Simulation summary

Boltzmann equation in PET-MAD, on a structure that the potential relaxed and DFT didn't run on LaOI (lanthanum oxide iodide) (P4/nmm), temperature: 300 finished: share of the lattice thermal conductivity that is tunnelling between modes at 300 K by the Boltzmann equation in a learned potential = 2.00 %, share of the heat-carrying phonons' scattering that is by four-phonon collisions at 300 K by the Boltzmann equation in a learned potential = 12.0 %, free path beyond which half of the heat is carried at 300 K by the Boltzmann equation in a learned potential = 14.8 nm, lattice thermal conductivity along a at 300 K by the Boltzmann equation in a learned potential = 5.66 W/(m K), lattice thermal conductivity along b at 300 K by the Boltzmann equation in a learned potential = 5.66 W/(m K), lattice thermal conductivity along c at 300 K by the Boltzmann equation in a learned potential = 0.71 W/(m K)
Boltzmann equation in PET-MAD, on a structure that the potential relaxed and DFT didn't run on KZnGa2Si2AsSe2 (P3m1), temperature: 300 finished: share of the lattice thermal conductivity that is tunnelling between modes at 300 K by the Boltzmann equation in a learned potential = 2.26 %, share of the heat-carrying phonons' scattering that is by four-phonon collisions at 300 K by the Boltzmann equation in a learned potential = 9.1 %, free path beyond which half of the heat is carried at 300 K by the Boltzmann equation in a learned potential = 19.9 nm, lattice thermal conductivity along a at 300 K by the Boltzmann equation in a learned potential = 7.27 W/(m K), lattice thermal conductivity along b at 300 K by the Boltzmann equation in a learned potential = 7.27 W/(m K), lattice thermal conductivity along c at 300 K by the Boltzmann equation in a learned potential = 1.76 W/(m K)